| compound | symmetry | case | method | remark | result |
|---|---|---|---|---|---|
| tetragonal rutile stannic oxide | - | In replacing Sn, in its lowest form at each charge | HSE06 hybrid DFT | the supercell may bias an open shell's anisotropy; not checked against measurements | ε(+1/0) − E_VBM at ΔV/V = -1.5% (hydrostatic) 0.261 eV; ε(+1/0) − E_VBM at ΔV/V = +1.5% (hydrostatic) 0.303 eV; (+1/0) charge transition level above the VBM at -2% biaxial strain in the (001) plane 0.263 eV; (+1/0) charge transition level above the VBM at +2% biaxial strain in the (001) plane 0.314 eV; thermodynamic transition level ε(+1/0) relative to the valence band maximum, uniaxial stress along [100] giving -1% strain 0.282 eV; thermodynamic transition level ε(+1/0) relative to the valence band maximum, uniaxial stress along [100] giving +1% strain 0.286 eV |
| beta-trisilicon tetranitride | - | B replacing Si paired with a H interstitial, in its lowest form at each charge | HSE06 hybrid DFT | the pair may not be bound; not checked against measurements | ε(0/-2) − E_VBM at ΔV/V = -1.5% (hydrostatic) 4.117 eV; ε(0/-2) − E_VBM at ΔV/V = +1.5% (hydrostatic) 4.090 eV; thermodynamic transition level (0/-2) relative to the valence band maximum, uniaxial stress along [100] giving -1% strain, energetically preferred orientation 4.120 eV; thermodynamic transition level (0/-2) relative to the valence band maximum, uniaxial stress along [100] giving +1% strain, energetically preferred orientation 4.093 eV |
| c-boron nitride | - | N vacancy, in its lowest form at each charge | HSE06 hybrid DFT | not checked against measurements | ε(+1/0) − E_VBM at ΔV/V = -1.5% (hydrostatic) 4.617 eV; ε(+1/0) − E_VBM at ΔV/V = +1.5% (hydrostatic) 4.653 eV; charge transition level ε(+1/0) relative to the VBM at -2% biaxial strain in the (001) plane, most favorable defect orientation 4.154 eV; thermodynamic transition level (+1/0) relative to the valence band maximum, uniaxial stress along [110] giving -1% strain, energetically preferred orientation 4.490 eV; thermodynamic transition level (+1/0) relative to the valence band maximum, uniaxial stress along [110] giving +1% strain, energetically preferred orientation 4.552 eV |
| w-aluminium nitride | - | C replacing N paired with Si replacing Al, in its lowest form at each charge | HSE06 hybrid DFT | the pair may not be bound; not checked against measurements | ε(+2/+1) − E_VBM at ΔV/V = -1.5% (hydrostatic) 0.015 eV; ε(+2/+1) − E_VBM at ΔV/V = +1.5% (hydrostatic) 0.082 eV; (+2/+1) charge transition level above the VBM at -2% biaxial strain in the (001) plane 0.204 eV; thermodynamic transition level (+2/+1) relative to the valence band maximum, uniaxial stress along [100] giving -1% strain, energetically preferred orientation 0.124 eV; thermodynamic transition level (+2/+1) relative to the valence band maximum, uniaxial stress along [100] giving +1% strain, energetically preferred orientation 0.043 eV |
| diamond cubic elemental silicon | Fd-3m | substitutional Zn paired with a Li interstitial, in its lowest form at each charge | HSE06 hybrid DFT | - | ε(0/-1) − E_VBM at ΔV/V = -1.5% (hydrostatic) 0.240 eV; ε(0/-1) − E_VBM at ΔV/V = +1.5% (hydrostatic) 0.255 eV; charge transition level ε(0/-1) relative to the VBM at -2% biaxial strain in the (001) plane, most favorable defect orientation 0.210 eV; charge transition level ε(0/-1) relative to the VBM at +2% biaxial strain in the (001) plane, most favorable defect orientation 0.148 eV; thermodynamic transition level (0/-1) relative to the valence band maximum, uniaxial stress along [110] giving -1% strain, energetically preferred orientation 0.218 eV; thermodynamic transition level (0/-1) relative to the valence band maximum, uniaxial stress along [110] giving +1% strain, energetically preferred orientation 0.233 eV |
| anatase (titania) | - | Cu replacing Ti, in its lowest form at each charge | HSE06 hybrid DFT | the supercell may bias an open shell's anisotropy; not checked against measurements | ε(-1/-2) − E_VBM at ΔV/V = -1.5% (hydrostatic) 1.741 eV; (-1/-2) charge transition level above the VBM at -2% biaxial strain in the (001) plane 1.723 eV; thermodynamic transition level ε(-1/-2) relative to the valence band maximum, uniaxial stress along [100] giving -1% strain 1.680 eV |
| o-hafnium dioxide | Pca2_1 | C replacing O paired with F replacing O, in its lowest form at each charge | HSE06 hybrid DFT | unreliable, as a carrier is only weakly bound; not checked against measurements | ε(-1/-3) − E_VBM at ΔV/V = -1.5% (hydrostatic) 5.784 eV; ε(-1/-3) − E_VBM at ΔV/V = +1.5% (hydrostatic) 5.682 eV; (-1/-3) charge transition level above the VBM at -2% biaxial strain in the (001) plane 5.690 eV; (-1/-3) charge transition level above the VBM at +2% biaxial strain in the (001) plane 5.711 eV; thermodynamic transition level ε(-1/-3) relative to the valence band maximum, uniaxial stress along [100] giving -1% strain 5.716 eV; thermodynamic transition level ε(-1/-3) relative to the valence band maximum, uniaxial stress along [100] giving +1% strain 5.743 eV |
| disilicon dinitride oxide (Si2N2O) | Cmc2_1 | oxygen divacancy, in its lowest form at each charge | HSE06 hybrid DFT | the supercell may bias an open shell's anisotropy; not checked against measurements | ε(0/-1) − E_VBM at ΔV/V = -1.5% (hydrostatic) 5.246 eV; ε(0/-1) − E_VBM at ΔV/V = +1.5% (hydrostatic) 5.157 eV; (0/-1) charge transition level above the VBM at -2% biaxial strain in the (001) plane 5.344 eV; (0/-1) charge transition level above the VBM at +2% biaxial strain in the (001) plane 5.191 eV; thermodynamic transition level ε(0/-1) relative to the valence band maximum, uniaxial stress along [100] giving -1% strain 5.221 eV; thermodynamic transition level ε(0/-1) relative to the valence band maximum, uniaxial stress along [100] giving +1% strain 5.173 eV |
| zinc-blende Si0.5Ge0.5 | - | Ga replacing Si paired with a H interstitial, an ordered alloy, in its lowest form at each charge | HSE06 hybrid DFT | the pair may not be bound; not checked against measurements | ε(0/-2) − E_VBM at ΔV/V = -1.5% (hydrostatic) 1.029 eV; ε(0/-2) − E_VBM at ΔV/V = +1.5% (hydrostatic) 1.082 eV; thermodynamic transition level (0/-2) relative to the valence band maximum, uniaxial stress along [110] giving -1% strain, energetically preferred orientation 0.973 eV |
| zinc-blende gallium(III) arsenide | - | B replacing Ga paired with O replacing As, in its lowest form at each charge | HSE06 hybrid DFT | - | ε(+1/-1) − E_VBM at ΔV/V = -1.5% (hydrostatic) 0.638 eV; ε(+1/-1) − E_VBM at ΔV/V = +1.5% (hydrostatic) 0.775 eV; charge transition level ε(+1/-1) relative to the VBM at -2% biaxial strain in the (001) plane, most favorable defect orientation 0.417 eV; charge transition level ε(+1/-1) relative to the VBM at +2% biaxial strain in the (001) plane, most favorable defect orientation 0.632 eV; thermodynamic transition level (+1/-1) relative to the valence band maximum, uniaxial stress along [110] giving -1% strain, energetically preferred orientation 0.573 eV; thermodynamic transition level (+1/-1) relative to the valence band maximum, uniaxial stress along [110] giving +1% strain, energetically preferred orientation 0.689 eV |
| monoclinic zirconium oxide | - | Ge replacing Zr, in its lowest form at each charge | HSE06 hybrid DFT | not checked against measurements | ε(0/-2) − E_VBM at ΔV/V = -1.5% (hydrostatic) 3.937 eV; ε(0/-2) − E_VBM at ΔV/V = +1.5% (hydrostatic) 3.702 eV; (0/-2) charge transition level above the VBM at -2% biaxial strain in the (001) plane 4.224 eV; (0/-2) charge transition level above the VBM at +2% biaxial strain in the (001) plane 3.485 eV; thermodynamic transition level ε(0/-2) relative to the valence band maximum, uniaxial stress along [100] giving -1% strain 3.889 eV; thermodynamic transition level ε(0/-2) relative to the valence band maximum, uniaxial stress along [100] giving +1% strain 3.725 eV |
| wurtzite GaN | P63mc | K on Ga's site, in its lowest form at each charge | HSE06 hybrid DFT | the spin is unsure; not checked against measurements | ε(0/-1) − E_VBM at ΔV/V = -1.5% (hydrostatic) 1.187 eV; ε(0/-1) − E_VBM at ΔV/V = +1.5% (hydrostatic) 1.190 eV; (0/-1) charge transition level above the VBM at -2% biaxial strain in the (001) plane 1.144 eV; (0/-1) charge transition level above the VBM at +2% biaxial strain in the (001) plane 1.079 eV; thermodynamic transition level (0/-1) relative to the valence band maximum, uniaxial stress along [100] giving -1% strain, energetically preferred orientation 1.140 eV; thermodynamic transition level (0/-1) relative to the valence band maximum, uniaxial stress along [100] giving +1% strain, energetically preferred orientation 1.158 eV |